Calculated properties

| Formula | Symmetry | System | Method | Remark | Result | experiment |
|---|---|---|---|---|---|---|
| Ba1 Br2 Cl1 Cs1 | P4/mmm | fixed CsPbClBr2 cell | MACE-MPA-0+D3(BJ) (machine-learned potential) | - | bulk elastic modulus 35 GPa | - |
| Br6 Se1 Tl2 | Fm-3m | fixed K2SeBr6 cell | HSE06@PBE | - | calculated lowest direct bandgap 2.675 eV | - |
| Al2 As1 P1 | R3m | - | PET-OMat-S (machine-learned potential) | - | single-crystal elastic constant C44 37.67 GPa; isotropic Poisson ratio (VRH) 0.257; theoretical Vickers hardness (Hv, empirical model) 6.472 GPa; aggregate compressional wave velocity VP 6.617 km s⁻¹; transverse elastic wave velocity in the polycrystal 3.784 km s⁻¹; θD from elastic constants 445.6 K | - |
| Pb2NbTiO6 (lead niobium titanium oxide) | P4/mmm | uniaxial [110] strain of +3% | MACE-MPA-0 (machine-learned potential) | - | strain energy per atom 6.171 meV atom⁻¹; uniaxial stress σ (positive in tension) 5.016 GPa | - |
| Al2CS | R3m | -3.6% biaxial strain in the (0001) plane, other dimensions held | PBEsol | - | CBM effective mass 0.30 m₀ | - |
| ZrV3N4 | Pm-3m | on the lattice of Hf3ZrN4 | LDA | - | magnetic moment per atom 0.23 μB per atom | - |
| WSi2 | Fddd | - | PBE | - | crystallographic density Dx 8.400 g/cc; nearest-neighbor distance averaged over all atoms 2.491 Å; lattice parameter a 4.952 Å; lattice constant b 9.054 Å; cell parameter along the c axis 16.93 Å; minimum pair distance r_min around W sites 2.542 Å | WSi2 (MoSi2 type (C11b), I4/mmm): density 9.75 g/cm³ (X-ray density) |
| zinc-blende SiSn | - | - | r2SCAN | - | calculated lowest direct bandgap 1.029 eV | - |
| AgBiPCl | Pm | at 1.5 GPa | PBE | - | lattice parameter a 3.946 Å; lattice constant b 4.087 Å; cell parameter along the c axis 11.54 Å; crystallographic density Dx 6.937 g/cc; nearest-neighbor distance averaged over all atoms 2.657 Å; first-shell ⟨d⟩ at the Bi site 2.951 Å | - |
| Mo1 O9 S2 | Cmmm | - | PW91 | - | mean atomic volume 11.7 A^3/atom | - |
| V6AlSb (vanadium aluminum antimonide) | Pm-3 | -3% isotropic strain within the (111) plane | PET-OMat-S (machine-learned potential) | - | mean atomic volume 14.2 A^3/atom | - |
| intermetallic Ti2TaWCo8 | R3m | +2% (0001) biaxial strain, out-of-plane dimension fixed | SevenNet-0 (machine-learned potential) | - | strain energy per atom 13.72 meV atom⁻¹; average of the two in-plane principal stresses (tension taken as positive) 8.491 GPa | - |
| Co2NiCu | Pmm2 | -2.4% biaxial strain in the (001) plane | PBEsol | - | mean atomic volume 10.3 A^3/atom | - |
| Ge1 Mn1 N2 | P3m1 | - | PBE | not the ground state; doubtful | DOS within ~0.2 eV of EF 0.537 states/eV per atom; near-EF spin polarization -33.66 % | - |
| WSn2S6 | P-3m1 | - | rev-vdW-DF2 | - | crystallographic density Dx 5.340 g/cc; nearest-neighbor distance averaged over all atoms 2.530 Å; lattice parameter a 3.545 Å; cell parameter along the c axis 17.53 Å; average distance from the W site to its 6 nearest neighbors 2.478 Å | - |
| 2H-SnS2 | P-3m1 | - | PBE+D3 | - | calculated lowest direct bandgap 1.654 eV | smallest direct gap 2.88 eV (CdI2 type (C6), direct transition, optical absorption) |
| Fe2 La1 O6 Sb1 | R32 | - | PET-OMat-S (machine-learned potential) | without LO-TO splitting | highest-frequency Γ mode without LO–TO splitting 647 cm^-1 | - |
| hexagonal-diamond Ge | P63/mmc | +2.4% uniaxial strain along [11-20], other dimensions held | r2SCAN | - | softest optical mode frequency at q = 0 (negative if unstable) 56.28 cm^-1 | - |
| GaTe (gallium telluride) | - | 2D slab, +1.5% uniaxial strain along the shortest lattice vector | PBEsol | - | nearest-neighbor distance averaged over all atoms 2.551 Å; separation of the outermost nuclei along the surface normal 4.968 Å; distance from gallium to the closest atom in its first coordination shell 2.438 Å; longest center-to-vertex distance in the Ga coordination polyhedron 2.674 Å; in-plane transverse strain -0.351 % | - |
| As1 Ga3 O12 P2 | C2 | +1.6% isotropic strain within the (001) plane | GLLB-SC | - | calculated Eg 6.84 eV | - |
| NbWV2Si4 | Pmm2 | - | PBEsol | - | crystallographic density Dx 7.287 g/cc; nearest-neighbor distance averaged over all atoms 2.546 Å; lattice parameter a 3.066 Å; lattice constant b 7.802 Å; cell parameter along the c axis 4.677 Å; average distance from the W site to its 12 nearest neighbors 2.719 Å | - |
| As1 O6 Sr2 V1 | P4/mmm | - | PBEsol | - | DOS within ~0.2 eV of EF 0.250 states/eV per atom; near-EF spin polarization 63.25 %; maximum atom-resolved spin moment 0.841 μB | - |
| Mo1 S2 Te2 W1 | Cm | +1.5% isotropic strain within the (100) plane | r2SCAN+D3(BJ) | - | reciprocal of the direction-averaged inverse hole effective mass 1.120 m₀; strain energy per atom 5.587 meV atom⁻¹; average of the two in-plane principal stresses (tension taken as positive) 2.729 GPa | - |
| W2MoS6 (tungsten molybdenum sulfide) | - | 2D slab, +1.2% uniaxial strain along the shortest lattice vector | PBEsol | - | conduction band minimum below the vacuum level 4.05 eV | - |